First-principles data

Calculations on Al on Ga's site next to Be on Ga's site in wurtzite GaN (P63mc) (charge -1, atom: N with 1 Be at 1.85 Å, 1 Al at 1.88 Å and 2 Ga at 1.93 Å, 1.9 Å from the defect) with r²SCAN yield a net Bader charge on N in the ground state of -1.94 e and a defect-induced change in the Bader charge on nitrogen of -0.33 e.